Simulation summary

Crystal	Space group	System	Functional	Density of states within about 0.4 eV of the Fermi level [states/eV per atom]
HfTiPd2Ni2Al2	P-4m2, No. 115	1/1 SL	DFT (PBEsol)	0.665